{"compound": "C12H14ClN4O7Re", "space_group": "P-1", "method": "r2SCAN+rVV10", "number of 2p electrons per nitrogen atom in filled states": 3.5, "band center ε_2p − E_VBM of occupied N states [eV]": -5.08, "number of 1s electrons per hydrogen atom in filled states": 0.6, "band center ε_1s − E_VBM of occupied H states [eV]": -5.25, "number of 3p electrons per chlorine atom in filled states": 1.4, "band center ε_3p − E_VBM of occupied Cl states [eV]": -7.91}
{"compound": "UPu3P4", "space_group": "Pm-3m", "method": "DFT (r2SCAN)", "number of 3p electrons per phosphorus atom in filled states": 3.5, "occupied P 3p band centre relative to EF [eV]": -2.46}
{"compound": "Ca3SbO6", "space_group": "R-3", "method": "DFT (r2SCAN)", "number of 5s electrons per antimony atom in filled states": 0.6, "occupied Sb 5s band centre relative to EF [eV]": -6.86, "number of 5p electrons per antimony atom in filled states": 1.0, "occupied Sb 5p band centre relative to EF [eV]": -3.71, "number of 2p electrons per oxygen atom in filled states": 5.2, "occupied O 2p band centre relative to EF [eV]": -1.51}
{"compound": "Sc3Co2Pt", "space_group": "P4/mmm", "method": "DFT (r2SCAN)", "number of 3d electrons per scandium atom in filled states": 1.9, "occupied Sc 3d band centre relative to EF [eV]": -2.06, "number of 3d electrons per cobalt atom in filled states": 7.9, "occupied Co 3d band centre relative to EF [eV]": -1.83, "number of 5d electrons per platinum atom in filled states": 9.0, "occupied Pt 5d band centre relative to EF [eV]": -3.84}
{"compound": "Rb3HIBr", "space_group": "C2/m", "method": "r2SCAN+rVV10", "number of 4p electrons per rubidium atom in filled states": 6.0, "band center ε_4p − E_VBM of occupied Rb states [eV]": -11.23, "number of 1s electrons per hydrogen atom in filled states": 1.6, "band center ε_1s − E_VBM of occupied H states [eV]": -0.44, "number of 5p electrons per iodine atom in filled states": 5.7, "band center ε_5p − E_VBM of occupied I states [eV]": -2.45}
{"compound": "LiAgTeCl6", "space_group": "P-31c", "method": "r2SCAN+rVV10", "number of 4d electrons per silver atom in filled states": 9.9, "band center ε_4d − E_VBM of occupied Ag states [eV]": -1.86, "number of 5s electrons per tellurium atom in filled states": 2.0, "band center ε_5s − E_VBM of occupied Te states [eV]": -10.93, "number of 5p electrons per tellurium atom in filled states": 2.6, "number of 3p electrons per chlorine atom in filled states": 5.5}
{"compound": "CaLaFeO4", "space_group": "C2221", "method": "r2SCAN+U", "number of 5d electrons per lanthanum atom in filled states": 1.2, "band center ε_5d − E_VBM of occupied La states [eV]": -3.01, "number of 4f electrons per lanthanum atom in filled states": 0.2, "band center ε_4f − E_VBM of occupied La states [eV]": -2.14, "number of 3d electrons per iron atom in filled states": 5.7, "band center ε_3d − E_VBM of occupied Fe states [eV]": -5.57}
{"compound": "La4PtS7", "space_group": "C2/m", "method": "DFT (r2SCAN)", "number of 5d electrons per lanthanum atom in filled states": 1.7, "number of 4f electrons per lanthanum atom in filled states": 0.2, "occupied La 4f band centre relative to EF [eV]": -1.48, "number of 5d electrons per platinum atom in filled states": 8.6, "occupied Pt 5d band centre relative to EF [eV]": -2.65, "number of 3p electrons per sulfur atom in filled states": 4.7}